Simulation summary

AlFeSr2O6 (space group Fm-3m, no. 225); r²SCAN+U; energy lowering from the trial's own spin structure to the most stable one found, whether collinear or non-collinear: 0.0 meV per magnetic atom; energy gain of noncollinear order at fixed geometry: 0.0 meV per magnetic atom; energy gain of noncollinear order over the lowest collinear state: 0.0 meV per magnetic atom; stabilisation energy of non-coplanar magnetic order with respect to the lowest-energy planar or collinear order: 0.0 meV per magnetic atom; energy of the FM state above the lowest magnetic order (collinear or noncollinear): 5 meV per magnetic atom; magnetisation μ₀M with spins free to rotate: 0.00 T
calcium bisulfide (space group P-3m1, no. 164); DFT (r2SCAN); E_form: -1.04 eV/atom